{"compound": "CaSnPbCl6", "space_group": "P312", "system": "+2.4% equibiaxial strain in (0001), other strain components zero", "method": "revTPSS", "hole effective mass mh* harmonically averaged over directions [m₀]": 0.953}
{"compound": "ordered Mg0.375Cd0.375Zn0.25O", "space_group": "Pmm2", "system": "biaxially strained by -3% in the (001) plane", "method": "DFT-r2SCAN", "hole effective mass mh* harmonically averaged over directions [m₀]": 1.777, "energy difference ΔE with respect to the unstrained lattice [meV per atom]": 18.34, "half-trace of the in-plane stress tensor (compression negative) [GPa]": -9.016}
{"compound": "Si5GeN8", "space_group": "Pm", "system": "+3% biaxial strain in the (001) plane", "method": "GFN1-xTB (tight binding)", "hole effective mass mh* harmonically averaged over directions [m₀]": 1.839, "energy difference ΔE with respect to the unstrained lattice [meV per atom]": 19.98, "half-trace of the in-plane stress tensor (compression negative) [GPa]": 9.012}
{"compound": "Bi2OSI2", "space_group": "P-4m2", "method": "DFT (LDA)", "hole effective mass mh* harmonically averaged over directions [m₀]": 0.871}
{"compound": "ordered In0.5Ga0.5N", "space_group": "Pmn21", "system": "biaxially strained by -1% in the (001) plane", "method": "DFT-PBE", "hole effective mass mh* harmonically averaged over directions [m₀]": 0.143, "energy difference ΔE with respect to the unstrained lattice [meV per atom]": 2.787, "half-trace of the in-plane stress tensor (compression negative) [GPa]": -3.159}
{"compound": "K2PdF6", "space_group": "Fm-3m", "method": "DFT (LDA)", "remark": "doubtful", "hole effective mass mh* harmonically averaged over directions [m₀]": 3.945}
{"compound": "Na3AlP2", "space_group": "C2/c", "method": "DFT (LDA)", "remark": "doubtful", "hole effective mass mh* harmonically averaged over directions [m₀]": 1.365}
{"compound": "ZnO", "space_group": "P42/mnm", "method": "DFT-PBE", "hole effective mass mh* harmonically averaged over directions [m₀]": 0.418, "lab value": "ZnO (wurtzite, P63mc): hole mass = 0.59 m_e"}
{"compound": "ordered In0.5Ga0.5S0.5Se0.5", "space_group": "R3m", "method": "PBE+D3(BJ)", "hole effective mass mh* harmonically averaged over directions [m₀]": 0.246, "VRH shear modulus G [GPa]": 18.35, "polycrystalline Young's modulus (Hill) [GPa]": 45.85, "C11 [GPa]": 83.57, "C12 [GPa]": 23.85}
{"compound": "HfTiSiGeO8", "space_group": "I-4m2", "system": "on the lattice of HfZrSiGeO8", "method": "DFT-PBEsol", "hole effective mass mh* harmonically averaged over directions [m₀]": 2.441}
{"compound": "SnGe3O8", "space_group": "Cmmm", "system": "+2.4% uniaxial strain along [010]", "method": "revPBE+D3(BJ)", "hole effective mass mh* harmonically averaged over directions [m₀]": 1.522}
{"compound": "ordered Sc1.5Al1.5YN4", "space_group": "Cm", "method": "DFT-r2SCAN", "hole effective mass mh* harmonically averaged over directions [m₀]": 1.025}
{"compound": "LaYAl2O6", "space_group": "I-42m", "system": "+1.6% uniaxial strain along [100]", "method": "DFT-r2SCAN", "remark": "doubtful", "hole effective mass mh* harmonically averaged over directions [m₀]": 1.096}
{"compound": "Ba2TiSnO6", "space_group": "Amm2", "system": "under uniaxial strain of +2.4% in the [100] direction, other dimensions fixed", "method": "DFT-PBEsol", "remark": "doubtful", "hole effective mass mh* harmonically averaged over directions [m₀]": 1.130}
{"compound": "Y4InN5", "space_group": "Immm", "system": "using the Sc4InN5 cell parameters", "method": "DFT (LDA)", "remark": "doubtful: the gap is so narrow that the bands may be inverted", "hole effective mass mh* harmonically averaged over directions [m₀]": 0.467}
{"compound": "ordered Cd0.4Zn0.6Se0.6Te0.4", "space_group": "R3m", "method": "TPSS", "remark": "doubtful: the gap is so narrow that the bands may be inverted", "hole effective mass mh* harmonically averaged over directions [m₀]": 0.210}
{"compound": "BiSbTe3", "space_group": "Pmc21", "system": "+1.6% equibiaxial strain in (001), other strain components zero", "method": "PBE+D3(BJ)", "hole effective mass mh* harmonically averaged over directions [m₀]": 0.213, "energy difference ΔE with respect to the unstrained lattice [meV per atom]": 4.034, "half-trace of the in-plane stress tensor (compression negative) [GPa]": 1.220, "lab value": "BiSbTe3 (R-3m): hole mass = 0.14 m_e (single crystal, cyclotron mass, field normal to sample surface, p-type metallic sample, Shubnikov-de Haas oscillations)"}
{"compound": "K2NaCl3", "space_group": "I4/mmm", "system": "biaxially strained by -1% in the (001) plane", "method": "PBE+D3(BJ)", "hole effective mass mh* harmonically averaged over directions [m₀]": 1.820, "energy difference ΔE with respect to the unstrained lattice [meV per atom]": 1.233, "half-trace of the in-plane stress tensor (compression negative) [GPa]": -0.571}
{"compound": "Li3SbO4", "space_group": "P-43m", "method": "PBEsol+D3(BJ)", "hole effective mass mh* harmonically averaged over directions [m₀]": 4.828}
{"compound": "ordered Ge0.5Sn2.5N4", "space_group": "F-43m", "system": "+1.5% uniaxial strain parallel to [001]", "method": "DFT-PBEsol", "remark": "doubtful: the gap is so narrow that the bands may be inverted", "hole effective mass mh* harmonically averaged over directions [m₀]": 0.753}
{"compound": "SrCaSi", "space_group": "Pnma", "system": "+1% biaxial strain in the (001) plane", "method": "DFT-r2SCAN", "hole effective mass mh* harmonically averaged over directions [m₀]": 0.494, "energy difference ΔE with respect to the unstrained lattice [meV per atom]": 1.153, "half-trace of the in-plane stress tensor (compression negative) [GPa]": 0.645}
{"compound": "ordered GeS0.5Se0.5", "space_group": "Pmn21", "method": "DFT-r2SCAN", "hole effective mass mh* harmonically averaged over directions [m₀]": 0.297}
{"compound": "Tl2As2SnS6", "space_group": "P-3", "system": "+1.5% uniaxial strain parallel to [0001]", "method": "DFT-PBE", "hole effective mass mh* harmonically averaged over directions [m₀]": 1.310, "energy difference ΔE with respect to the unstrained lattice [meV per atom]": 0.264, "σ_uniaxial (tensile > 0) [GPa]": 0.256}
{"compound": "WN2", "space_group": "Fd-3m", "system": "+4.5% uniaxial strain parallel to [001]", "method": "DFT-PBE", "remark": "doubtful", "hole effective mass mh* harmonically averaged over directions [m₀]": 0.214}
{"compound": "ordered CsAl0.5Ga0.5S2", "space_group": "C2", "system": "biaxially strained by +1.2% in the (001) plane", "method": "MS2", "remark": "doubtful", "hole effective mass mh* harmonically averaged over directions [m₀]": 2.749}
{"compound": "CsLuTi2O6", "space_group": "Amm2", "system": "external pressure of 4.5 GPa", "method": "DFT-r2SCAN", "hole effective mass mh* harmonically averaged over directions [m₀]": 1.421}
{"compound": "ordered WS0.75Se1.25", "space_group": "Cm", "system": "biaxially strained by +1.5% in the (100) plane", "method": "GFN1-xTB (tight binding)", "hole effective mass mh* harmonically averaged over directions [m₀]": 0.655, "energy difference ΔE with respect to the unstrained lattice [meV per atom]": 5.307, "half-trace of the in-plane stress tensor (compression negative) [GPa]": 3.047}
{"compound": "RbMg2AsSe", "space_group": "I-4m2", "system": "using the RbCd2AsSe cell parameters", "method": "DFT-PBE", "remark": "doubtful", "hole effective mass mh* harmonically averaged over directions [m₀]": 1.054}
{"compound": "ZrCl4", "space_group": "P2/c", "method": "r2SCAN+rVV10", "remark": "doubtful", "hole effective mass mh* harmonically averaged over directions [m₀]": 1.844}
{"compound": "ordered GaP0.5As0.5", "space_group": "Pmn21", "system": "biaxially strained by -1% in the (001) plane", "method": "LDA+SOC", "hole effective mass mh* harmonically averaged over directions [m₀]": 0.132}
{"compound": "In2AlN3", "space_group": "P3m1", "system": "+2% biaxial strain in the (0001) plane", "method": "AM05", "hole effective mass mh* harmonically averaged over directions [m₀]": 0.222}
{"compound": "ordered Sn0.5Ge0.5Bi2S4", "space_group": "C2/m", "method": "GLLB-SC", "hole effective mass mh* harmonically averaged over directions [m₀]": 0.562}